Relaxed structures from a DFT study of Ta substituting for Si at the (211) twin boundary in C11b WSi2

They can include metastable forms and reference structures, such as a clean host or a free molecule. Learned potentials proposed many of the starting structures, and made any amorphous part.

A periodic cell (Si107TaW54), relaxed in r2SCAN with the first 27 atoms held:
162
Lattice="9.3358 3.9674 0 -2.8725 7.9348 0 0 0 25.8618" pbc="T T T"
W 0.801 2.884 0
Si 3.208 4.11 0
Si 0.976 5.38 0
Si 8.158 5.38 0
W 2.955 6.852 0
Si -1.82 8.077 0
Si 5.362 8.077 0
Si 3.13 9.347 0
W 5.109 10.819 0
Si 2.856 1.69 1.214
Si 5.011 5.657 1.214
Si 7.165 9.625 1.214
W 5.042 3.079 1.57
W 0.015 7.047 1.57
W 7.197 7.046 1.57
Si 0.013 4.447 1.991
Si 7.195 4.447 1.991
Si 2.168 8.414 1.991
Si 0.013 4.447 23.871
Si 7.195 4.447 23.871
Si 2.168 8.414 23.871
W 5.042 3.079 24.292
W 0.015 7.047 24.292
W 7.197 7.046 24.292
Si 2.856 1.69 24.648
Si 5.011 5.657 24.648
Si 7.165 9.625 24.648
Si 0.035 1.905 2.442
Si 2.19 5.872 2.442
Si 4.344 9.839 2.442
W 2.143 3.312 2.955
W 4.297 7.28 2.955
W 6.451 11.247 2.956
Si 4.285 4.709 3.421
Si -0.743 8.676 3.421
Si 6.439 8.676 3.422
Si 4.315 2.174 3.858
Si -0.713 6.141 3.858
Si 6.469 6.141 3.858
W -0.719 3.568 4.339
W 6.462 3.568 4.339
W 1.436 7.536 4.34
Si 1.43 4.982 4.834
Si 8.611 4.983 4.835
Si 3.585 8.951 4.835
Si 1.442 2.44 5.262
Si 3.599 6.408 5.261
Si 5.751 10.375 5.263
W 3.591 3.838 5.762
W -1.434 7.803 5.763
W 5.748 7.802 5.766
Si -1.44 5.234 6.227
Si 5.741 5.235 6.228
Si 0.714 9.203 6.224
Si 5.745 2.702 6.694
Si 0.72 6.665 6.685
Si 7.9 6.665 6.691
W 0.711 4.097 7.158
W 7.896 4.095 7.159
W 2.874 8.068 7.162
Si 5.022 9.455 7.646
Si 0.707 1.525 7.653
Si 2.871 5.492 7.655
Si 2.877 2.95 8.081
Si -2.154 6.916 8.083
Si 5.029 6.914 8.099
W 5.032 4.359 8.578
W -0.004 8.331 8.574
W 7.175 8.331 8.588
Si -0.011 5.762 9.049
Si 2.143 9.732 9.049
Si 7.169 5.752 9.063
Si 0.017 3.225 9.499
Si 7.204 3.211 9.49
Si 2.169 7.188 9.482
W 0.001 0.651 9.961
W 2.166 4.624 9.951
W 4.309 8.566 10.003
Si 2.093 2.071 10.457
Si 4.262 6.049 10.538
Si 6.429 9.994 10.485
Si 4.291 3.484 10.914
Si 6.475 7.441 10.925
Si -0.75 7.455 10.915
W 1.35 8.846 11.345
W 6.453 4.826 11.355
W -0.71 4.863 11.351
Si -0.696 2.273 11.724
Si 1.444 6.248 11.678
Si 3.592 10.215 11.713
W 1.352 1.087 12.93
Si 3.304 2.581 12.931
Si 1.103 3.839 12.931
Si 8.294 3.802 12.932
W 3.506 5.059 12.931
Si -1.659 6.533 12.931
Si 5.554 6.488 12.931
Ta 3.293 7.838 12.931
W 5.741 9.026 12.93
Si -0.697 2.272 14.137
Si 3.591 10.215 14.15
Si 1.443 6.248 14.184
W 6.452 4.826 14.507
W -0.711 4.863 14.511
W 1.349 8.846 14.517
Si 4.29 3.484 14.948
Si 6.474 7.441 14.937
Si -0.751 7.455 14.947
Si 4.261 6.049 15.325
Si 2.093 2.071 15.405
Si 6.428 9.995 15.377
W 0 0.65 15.9
W 2.165 4.624 15.91
W 4.308 8.566 15.859
Si 0.017 3.224 16.363
Si 7.203 3.21 16.372
Si 2.168 7.188 16.38
Si -0.011 5.762 16.813
Si 7.168 5.753 16.798
Si 2.143 9.732 16.813
W 5.031 4.359 17.284
W -0.005 8.331 17.287
W 7.174 8.331 17.273
Si 2.876 2.95 17.781
Si -2.155 6.916 17.778
Si 5.028 6.914 17.763
Si 0.706 1.525 18.209
Si 2.87 5.492 18.207
Si 5.022 9.455 18.216
W 0.71 4.097 18.704
W 7.896 4.095 18.703
W 2.873 8.068 18.7
Si 5.745 2.702 19.168
Si 0.72 6.665 19.177
Si 7.9 6.665 19.171
Si -1.441 5.234 19.635
Si 5.741 5.235 19.634
Si 0.714 9.203 19.637
W 3.591 3.838 20.1
W -1.435 7.803 20.099
W 5.747 7.802 20.095
Si 1.442 2.44 20.6
Si 3.599 6.408 20.601
Si 5.751 10.375 20.599
Si 1.43 4.982 21.028
Si 8.611 4.983 21.027
Si 3.585 8.951 21.027
W -0.719 3.568 21.523
W 6.462 3.568 21.523
W 1.436 7.536 21.522
Si 4.315 2.174 22.004
Si -0.713 6.141 22.004
Si 6.469 6.14 22.004
Si 4.285 4.709 22.441
Si -0.742 8.676 22.441
Si 6.439 8.675 22.44
W 2.143 3.312 22.907
W 4.298 7.28 22.907
W 6.451 11.247 22.906
Si 0.035 1.905 23.419
Si 2.19 5.872 23.419
Si 4.344 9.839 23.42

A periodic cell (Si107TaW54), relaxed in r2SCAN with the first 27 atoms held:
162
Lattice="9.3358 3.9674 0 -2.8725 7.9348 0 0 0 25.8618" pbc="T T T"
W 0.801 2.884 0
Si 3.208 4.11 0
Si 0.976 5.38 0
Si 8.158 5.38 0
W 2.955 6.852 0
Si -1.82 8.077 0
Si 5.362 8.077 0
Si 3.13 9.347 0
W 5.109 10.819 0
Si 2.856 1.69 1.214
Si 5.011 5.657 1.214
Si 7.165 9.625 1.214
W 5.042 3.079 1.57
W 0.015 7.047 1.57
W 7.197 7.046 1.57
Si 0.013 4.447 1.991
Si 7.195 4.447 1.991
Si 2.168 8.414 1.991
Si 0.013 4.447 23.871
Si 7.195 4.447 23.871
Si 2.168 8.414 23.871
W 5.042 3.079 24.292
W 0.015 7.047 24.292
W 7.197 7.046 24.292
Si 2.856 1.69 24.648
Si 5.011 5.657 24.648
Si 7.165 9.625 24.648
Si 0.029 1.906 2.441
Si 2.183 5.874 2.442
Si 4.337 9.841 2.442
W 2.134 3.315 2.951
W 4.289 7.282 2.952
W 6.443 11.249 2.95
Si 4.274 4.712 3.418
Si -0.753 8.679 3.416
Si 6.428 8.679 3.417
Si 4.302 2.178 3.854
Si -0.724 6.144 3.854
Si 6.456 6.144 3.855
W -0.733 3.573 4.335
W 6.448 3.573 4.335
W 1.421 7.541 4.335
Si 1.414 4.989 4.831
Si 8.594 4.987 4.829
Si 3.566 8.955 4.834
Si 1.424 2.447 5.257
Si 3.577 6.412 5.258
Si 5.732 10.379 5.256
W -1.458 7.808 5.748
W 3.57 3.846 5.755
W 5.724 7.809 5.756
Si -1.465 5.241 6.216
Si 5.715 5.244 6.222
Si 0.689 9.214 6.215
Si 5.719 2.71 6.684
Si 0.695 6.673 6.683
Si 7.875 6.671 6.68
W 0.684 4.105 7.151
W 7.869 4.104 7.15
W 2.84 8.072 7.155
Si 0.679 1.533 7.636
Si 4.987 9.466 7.646
Si 2.832 5.509 7.658
Si 2.842 2.974 8.085
Si -2.182 6.919 8.064
Si 4.993 6.926 8.081
W -0.042 8.35 8.546
W 4.994 4.375 8.572
W 7.143 8.34 8.562
Si 7.132 5.767 9.046
Si 2.117 9.739 9.021
Si -0.029 5.771 9.059
Si -0.027 3.218 9.473
Si 7.162 3.233 9.488
Si 2.108 7.192 9.534
W -0.029 0.656 9.952
W 2.116 4.633 9.971
W 4.276 8.597 9.969
Si 2.082 2.091 10.454
Si 4.202 6.041 10.493
Si 6.38 10 10.46
Si -0.811 7.496 10.847
Si 4.259 3.508 10.931
Si 6.392 7.441 10.904
W -0.829 4.805 11.314
W 6.407 4.863 11.336
W 1.372 8.888 11.293
Si -0.749 2.264 11.703
Si 3.57 10.239 11.707
Ta 1.226 6.305 12.043
W 1.349 1.083 12.929
Si 1.105 3.774 12.871
Si 8.268 3.823 12.882
Si -1.688 6.523 12.924
Si 5.502 6.515 12.939
Si 3.307 7.818 12.864
W 5.658 9.016 12.917
Si 3.341 2.549 12.95
W 3.53 5.025 12.967
Si -0.664 2.268 14.138
Si 3.622 10.202 14.133
Si 1.522 6.193 14.392
W -0.669 4.847 14.477
W 6.474 4.844 14.502
W 1.435 8.779 14.492
Si 4.332 3.458 14.937
Si -0.727 7.449 14.94
Si 6.494 7.45 14.914
Si 2.164 2.042 15.405
Si 4.312 6.008 15.393
Si 6.453 9.982 15.364
W 0.044 0.645 15.897
W 4.345 8.573 15.887
W 2.225 4.577 15.982
Si 0.058 3.211 16.359
Si 7.236 3.213 16.352
Si 2.227 7.194 16.43
Si 0.029 5.744 16.822
Si 7.203 5.75 16.794
Si 2.181 9.712 16.799
W 5.067 4.348 17.282
W 0.036 8.315 17.293
W 7.217 8.326 17.263
Si 2.917 2.919 17.81
Si -2.125 6.908 17.775
Si 5.065 6.908 17.779
Si 0.735 1.514 18.208
Si 2.905 5.48 18.239
Si 5.046 9.451 18.2
W 0.736 4.084 18.715
W 7.922 4.088 18.7
W 2.901 8.059 18.722
Si 5.774 2.691 19.174
Si 0.745 6.655 19.185
Si 7.926 6.659 19.169
Si -1.418 5.226 19.635
Si 5.767 5.227 19.636
Si 0.738 9.19 19.648
W 3.617 3.828 20.11
W -1.414 7.795 20.1
W 5.771 7.799 20.095
Si 1.46 2.432 20.605
Si 3.619 6.403 20.609
Si 5.769 10.371 20.598
Si 1.447 4.976 21.034
Si 8.627 4.978 21.026
Si 3.605 8.948 21.036
W -0.707 3.562 21.526
W 6.477 3.564 21.526
W 1.451 7.53 21.53
Si 4.328 2.169 22.009
Si -0.702 6.136 22.005
Si 6.482 6.138 22.004
Si 4.296 4.706 22.445
Si -0.733 8.672 22.442
Si 6.45 8.674 22.441
W 2.151 3.31 22.91
W 4.308 7.28 22.91
W 6.46 11.245 22.907
Si 0.042 1.903 23.423
Si 2.197 5.869 23.427
Si 4.352 9.839 23.426

A periodic cell (Si107TaW54), relaxed in r2SCAN with the first 27 atoms held:
162
Lattice="9.3358 3.9674 0 -2.8725 7.9348 0 0 0 25.8618" pbc="T T T"
W 0.801 2.884 0
Si 3.208 4.11 0
Si 0.976 5.38 0
Si 8.158 5.38 0
W 2.955 6.852 0
Si -1.82 8.077 0
Si 5.362 8.077 0
Si 3.13 9.347 0
W 5.109 10.819 0
Si 2.856 1.69 1.214
Si 5.011 5.657 1.214
Si 7.165 9.625 1.214
W 5.042 3.079 1.57
W 0.015 7.047 1.57
W 7.197 7.046 1.57
Si 0.013 4.447 1.991
Si 7.195 4.447 1.991
Si 2.168 8.414 1.991
Si 0.013 4.447 23.871
Si 7.195 4.447 23.871
Si 2.168 8.414 23.871
W 5.042 3.079 24.292
W 0.015 7.047 24.292
W 7.197 7.046 24.292
Si 2.856 1.69 24.648
Si 5.011 5.657 24.648
Si 7.165 9.625 24.648
Si 0.036 1.905 2.443
Si 2.19 5.872 2.445
Si 4.343 9.839 2.445
W 2.144 3.313 2.957
W 4.297 7.279 2.957
W 6.453 11.248 2.955
Si 4.285 4.709 3.426
Si -0.741 8.677 3.423
Si 6.439 8.676 3.421
Si 4.315 2.174 3.863
Si -0.71 6.141 3.859
Si 6.469 6.14 3.86
W -0.717 3.568 4.339
W 6.463 3.568 4.34
W 1.436 7.536 4.342
Si 1.433 4.984 4.84
Si 8.612 4.983 4.835
Si 3.584 8.95 4.84
Si 1.446 2.441 5.266
Si 3.596 6.406 5.271
Si 5.753 10.374 5.263
W 3.594 3.837 5.771
W -1.431 7.804 5.764
W 5.747 7.803 5.76
Si -1.437 5.235 6.224
Si 5.74 5.234 6.23
Si 0.715 9.204 6.239
Si 5.744 2.697 6.698
Si 0.724 6.664 6.694
Si 7.904 6.666 6.687
W 0.721 4.097 7.162
W 7.894 4.096 7.153
W 2.867 8.061 7.162
Si 5.02 9.462 7.649
Si 0.715 1.523 7.652
Si 2.864 5.488 7.682
Si 2.877 2.949 8.112
Si -2.145 6.915 8.085
Si 5.028 6.916 8.085
W 5.025 4.362 8.596
W 0.001 8.332 8.589
W 7.181 8.331 8.56
Si 7.18 5.761 9.044
Si 0.003 5.758 9.063
Si 2.138 9.725 9.073
Si 0.028 3.219 9.494
Si 7.2 3.219 9.496
Si 2.174 7.192 9.528
W 0.007 0.644 9.947
W 4.323 8.592 9.949
W 2.158 4.607 10.009
Si 2.102 2.02 10.508
Si 4.276 6.045 10.493
Si 6.412 9.999 10.462
Si -0.742 7.428 10.934
Si 6.442 7.46 10.888
Si 4.371 3.497 10.958
W -0.785 4.855 11.319
W 6.468 4.864 11.345
W 1.445 8.813 11.377
Si -0.759 2.239 11.672
Si 1.47 6.252 11.749
Si 3.614 10.191 11.717
W 1.167 0.954 12.931
Ta 2.905 2.76 12.931
Si 0.735 3.815 12.932
Si 8.214 3.773 12.932
W 3.708 5.182 12.931
Si -1.722 6.472 12.931
Si 5.629 6.569 12.931
Si 3.269 7.787 12.931
W 5.649 9.017 12.931
Si 1.47 6.253 14.113
Si 3.613 10.191 14.145
Si -0.76 2.239 14.19
W -0.786 4.855 14.543
W 6.468 4.864 14.518
W 1.444 8.813 14.485
Si 4.371 3.498 14.904
Si -0.743 7.428 14.928
Si 6.441 7.46 14.974
Si 2.101 2.02 15.355
Si 4.275 6.045 15.369
Si 6.411 9.999 15.4
W 0.006 0.644 15.915
W 2.157 4.607 15.853
W 4.322 8.592 15.913
Si 2.173 7.192 16.334
Si 0.027 3.219 16.369
Si 7.199 3.219 16.367
Si 0.002 5.759 16.798
Si 7.179 5.761 16.818
Si 2.137 9.726 16.788
W 5.024 4.362 17.266
W 0.001 8.332 17.272
W 7.18 8.331 17.302
Si 2.876 2.949 17.749
Si -2.145 6.915 17.777
Si 5.027 6.915 17.777
Si 0.714 1.523 18.21
Si 2.863 5.488 18.18
Si 5.019 9.461 18.213
W 0.72 4.097 18.7
W 7.893 4.096 18.709
W 2.866 8.061 18.7
Si 5.744 2.697 19.164
Si 0.724 6.664 19.168
Si 7.903 6.666 19.175
Si -1.438 5.235 19.638
Si 5.74 5.233 19.632
Si 0.715 9.204 19.623
W 3.593 3.837 20.091
W -1.431 7.804 20.098
W 5.746 7.802 20.102
Si 1.446 2.441 20.596
Si 3.596 6.406 20.591
Si 5.753 10.374 20.599
Si 1.433 4.983 21.022
Si 8.612 4.983 21.027
Si 3.584 8.95 21.022
W -0.717 3.568 21.523
W 6.463 3.567 21.522
W 1.436 7.536 21.521
Si 4.315 2.174 21.999
Si -0.71 6.141 22.003
Si 6.469 6.14 22.002
Si 4.285 4.709 22.436
Si -0.74 8.677 22.438
Si 6.439 8.676 22.44
W 2.144 3.313 22.905
W 4.297 7.279 22.905
W 6.454 11.248 22.907
Si 0.037 1.905 23.419
Si 2.19 5.872 23.417
Si 4.343 9.839 23.416

A slab (Si107TaW54), relaxed in r2SCAN with the first 27 atoms held:
162
Lattice="9.3358 3.9674 0 -2.8725 7.9348 0 0 0 38.05" pbc="T T F"
Si 0.029 4.459 16.328
Si 7.211 4.459 16.328
Si 2.183 8.426 16.328
W 5.057 3.091 16.752
W 0.03 7.058 16.752
W 7.212 7.058 16.752
Si 2.868 1.698 17.099
Si 5.023 5.665 17.099
Si 7.177 9.633 17.099
W 0.805 2.892 18.322
Si 3.208 4.113 18.301
Si 0.98 5.388 18.327
Si 8.161 5.387 18.327
W 2.959 6.859 18.322
Si -1.819 8.081 18.301
Si 5.363 8.081 18.301
Si 3.134 9.355 18.327
W 5.113 10.826 18.322
Si 2.838 1.694 19.545
Si 4.993 5.662 19.545
Si 7.147 9.629 19.545
W 5.024 3.082 19.888
W -0.003 7.05 19.888
W 7.179 7.05 19.888
Si 0.002 4.45 20.311
Si 7.183 4.449 20.311
Si 2.156 8.417 20.311
Si 1.235 6.332 6.495
Si 8.417 6.332 6.495
Si 3.39 10.3 6.494
W -0.725 4.819 7.057
W 6.457 4.819 7.057
W 1.43 8.787 7.057
Si 4.274 3.494 7.413
Si -0.753 7.462 7.413
Si 6.428 7.462 7.413
Si 2.178 2.005 7.846
Si 4.333 5.973 7.846
Si 6.487 9.94 7.846
W 0.004 0.66 8.361
W 2.159 4.627 8.361
W 4.313 8.595 8.361
Si 0.028 3.202 8.73
Si 7.21 3.203 8.73
Si 2.183 7.17 8.73
Si 0.005 5.776 9.274
Si 7.186 5.776 9.274
Si 2.159 9.743 9.274
W 5.041 4.364 9.784
W 0.014 8.332 9.784
W 7.196 8.332 9.784
Si 2.884 2.96 10.198
Si -2.143 6.927 10.198
Si 5.039 6.927 10.198
Si 0.731 1.537 10.645
Si 2.886 5.504 10.645
Si 5.04 9.472 10.645
W 0.737 4.106 11.154
W 7.919 4.106 11.154
W 2.892 8.074 11.154
Si 5.769 2.704 11.622
Si 0.742 6.672 11.622
Si 7.923 6.672 11.621
Si -1.42 5.253 12.089
Si 5.761 5.253 12.089
Si 0.734 9.22 12.089
W 3.609 3.849 12.567
W -1.418 7.816 12.567
W 5.763 7.816 12.567
Si 1.462 2.45 13.047
Si 3.617 6.418 13.047
Si 5.771 10.385 13.047
Si 1.448 4.995 13.471
Si 8.629 4.995 13.471
Si 3.602 8.962 13.471
W -0.699 3.582 13.981
W 6.483 3.582 13.981
W 1.456 7.549 13.981
Si 4.333 2.186 14.457
Si -0.694 6.153 14.457
Si 6.487 6.153 14.457
Si 4.301 4.723 14.889
Si -0.726 8.69 14.889
Si 6.455 8.69 14.889
W 2.158 3.325 15.371
W 4.313 7.293 15.371
W 6.467 11.26 15.371
Si 0.05 1.916 15.87
Si 2.204 5.884 15.871
Si 4.358 9.851 15.871
Si 0.023 1.909 20.77
Si 2.178 5.877 20.771
Si 4.331 9.843 20.772
W 2.13 3.317 21.279
W 4.284 7.284 21.281
W 6.438 11.251 21.279
Si 4.271 4.713 21.752
Si -0.756 8.68 21.75
Si 6.425 8.679 21.751
Si 4.303 2.177 22.185
Si -0.724 6.143 22.183
Si 6.456 6.143 22.185
W -0.731 3.571 22.656
W 6.45 3.571 22.659
W 1.422 7.539 22.656
Si 1.417 4.99 23.168
Si 8.597 4.987 23.167
Si 3.567 8.955 23.174
Si 1.433 2.444 23.588
Si 3.585 6.409 23.593
Si 5.741 10.376 23.588
W 3.581 3.845 24.09
W -1.446 7.807 24.083
W 5.734 7.806 24.087
Si -1.45 5.237 24.555
Si 5.729 5.239 24.564
Si 0.705 9.211 24.555
Si 5.731 2.7 25.03
Si 0.711 6.667 25.031
Si 7.886 6.662 25.026
W 0.703 4.097 25.477
W 7.885 4.099 25.481
W 2.855 8.065 25.479
Si 0.712 1.533 25.958
Si 2.854 5.506 25.984
Si 5.012 9.466 25.963
Si 2.858 2.965 26.447
Si -2.164 6.911 26.424
Si 5.008 6.916 26.442
W 5.016 4.354 26.911
W -0.009 8.327 26.882
W 7.164 8.314 26.882
Si -0.009 5.745 27.396
Si 7.17 5.753 27.405
Si 2.143 9.713 27.377
Si -0.015 3.193 27.851
Si 7.165 3.21 27.865
Si 2.106 7.15 27.959
W 0 0.635 28.271
W 2.127 4.619 28.294
W 4.289 8.577 28.27
Si 2.142 2.077 28.789
Si 4.258 6.023 28.811
Si 6.427 9.981 28.777
Si -0.712 7.412 29.224
Si 4.323 3.46 29.331
Si 6.448 7.41 29.304
W -0.766 4.856 29.653
W 6.458 4.878 29.693
W 1.418 8.859 29.672
Si -0.697 2.238 30.23
Si 3.591 10.189 30.205
Si 8.623 3.728 30.645
Si 1.367 3.756 30.667
Si 3.487 7.676 30.676
Ta 1.12 6.392 30.854
W 1.469 1.078 30.987
W 3.56 5.075 31.042
W 5.713 9.037 30.992
Si 5.555 6.589 31.544
Si 3.399 2.609 31.572
Si -1.527 6.457 31.574

A slab (Si107TaW54), relaxed in r2SCAN with the first 27 atoms held:
162
Lattice="9.3358 3.9674 0 -2.8725 7.9348 0 0 0 38.05" pbc="T T F"
Si 0.029 4.459 16.328
Si 7.211 4.459 16.328
Si 2.183 8.426 16.328
W 5.057 3.091 16.752
W 0.03 7.058 16.752
W 7.212 7.058 16.752
Si 2.868 1.698 17.099
Si 5.023 5.665 17.099
Si 7.177 9.633 17.099
W 0.805 2.892 18.322
Si 3.208 4.113 18.301
Si 0.98 5.388 18.327
Si 8.161 5.387 18.327
W 2.959 6.859 18.322
Si -1.819 8.081 18.301
Si 5.363 8.081 18.301
Si 3.134 9.355 18.327
W 5.113 10.826 18.322
Si 2.838 1.694 19.545
Si 4.993 5.662 19.545
Si 7.147 9.629 19.545
W 5.024 3.082 19.888
W -0.003 7.05 19.888
W 7.179 7.05 19.888
Si 0.002 4.45 20.311
Si 7.183 4.449 20.311
Si 2.156 8.417 20.311
Si 1.235 6.332 6.495
Si 8.417 6.332 6.495
Si 3.39 10.299 6.495
W -0.725 4.819 7.057
W 6.457 4.819 7.057
W 1.43 8.786 7.057
Si 4.274 3.494 7.413
Si -0.753 7.461 7.413
Si 6.428 7.461 7.413
Si 2.178 2.005 7.846
Si 4.333 5.972 7.846
Si 6.487 9.94 7.846
W 0.004 0.659 8.361
W 2.159 4.627 8.361
W 4.313 8.594 8.361
Si 0.028 3.202 8.73
Si 7.21 3.202 8.73
Si 2.183 7.17 8.73
Si 0.005 5.775 9.274
Si 7.186 5.775 9.274
Si 2.159 9.743 9.274
W 5.042 4.364 9.784
W 0.015 8.331 9.784
W 7.196 8.331 9.784
Si 2.885 2.96 10.198
Si -2.142 6.927 10.198
Si 5.039 6.927 10.198
Si 0.731 1.537 10.644
Si 2.886 5.504 10.644
Si 5.04 9.471 10.644
W 0.737 4.106 11.154
W 7.919 4.106 11.154
W 2.892 8.073 11.154
Si 5.769 2.704 11.621
Si 0.742 6.671 11.621
Si 7.923 6.671 11.621
Si -1.42 5.253 12.089
Si 5.761 5.253 12.089
Si 0.734 9.22 12.089
W 3.609 3.848 12.567
W -1.418 7.816 12.567
W 5.763 7.816 12.567
Si 1.462 2.45 13.047
Si 3.617 6.418 13.047
Si 5.771 10.385 13.047
Si 1.448 4.995 13.471
Si 8.629 4.995 13.471
Si 3.602 8.962 13.471
W -0.699 3.582 13.981
W 6.483 3.582 13.981
W 1.456 7.549 13.981
Si 4.333 2.186 14.457
Si -0.694 6.153 14.457
Si 6.487 6.153 14.457
Si 4.301 4.723 14.888
Si -0.726 8.69 14.888
Si 6.455 8.69 14.889
W 2.158 3.325 15.371
W 4.313 7.293 15.371
W 6.467 11.26 15.371
Si 0.05 1.916 15.87
Si 2.204 5.884 15.87
Si 4.358 9.851 15.871
Si 0.023 1.909 20.77
Si 2.178 5.877 20.77
Si 4.331 9.844 20.771
W 2.131 3.317 21.279
W 4.284 7.284 21.281
W 6.438 11.251 21.28
Si -0.756 8.68 21.749
Si 4.272 4.713 21.751
Si 6.425 8.679 21.751
Si 4.303 2.176 22.184
Si -0.724 6.143 22.183
Si 6.457 6.144 22.185
W -0.731 3.571 22.656
W 6.449 3.571 22.658
W 1.423 7.539 22.659
Si 1.417 4.989 23.167
Si 8.596 4.987 23.166
Si 3.569 8.956 23.172
Si 1.433 2.443 23.587
Si 3.587 6.412 23.59
Si 5.739 10.376 23.59
W 3.581 3.842 24.088
W -1.448 7.807 24.083
W 5.735 7.807 24.089
Si -1.451 5.237 24.56
Si 5.729 5.243 24.561
Si 0.703 9.208 24.557
Si 5.731 2.701 25.031
Si 0.705 6.664 25.026
Si 7.885 6.665 25.026
W 0.7 4.098 25.477
W 7.881 4.096 25.478
W 2.859 8.069 25.488
Si 0.707 1.533 25.955
Si 2.861 5.506 25.964
Si 5.014 9.459 25.968
Si 2.862 2.955 26.436
Si -2.167 6.915 26.428
Si 5.01 6.926 26.456
W 5.015 4.362 26.897
W -0.015 8.318 26.88
W 7.167 8.32 26.901
Si 7.157 5.749 27.398
Si -0.012 5.755 27.396
Si 2.128 9.725 27.393
Si -0.024 3.207 27.854
Si 7.156 3.198 27.858
Si 2.136 7.174 27.895
W -0.023 0.638 28.258
W 2.136 4.612 28.265
W 4.273 8.578 28.324
Si 2.118 2.05 28.771
Si 4.268 6.052 28.834
Si 6.427 9.992 28.776
Si 4.307 3.448 29.276
Si -0.736 7.414 29.295
Si 6.482 7.412 29.321
W -0.729 4.873 29.682
W 6.449 4.859 29.686
W 1.357 8.875 29.68
Si -0.726 2.252 30.201
Si 1.386 6.202 30.291
Si 3.565 10.247 30.317
Si 1.384 3.718 30.624
Si 8.563 3.724 30.635
Ta 3.418 7.737 30.92
W 1.377 1.096 30.984
W 3.582 5.028 31.009
W 5.759 9.047 31.007
Si 5.585 6.496 31.515
Si -1.624 6.567 31.533
Si 3.349 2.556 31.608
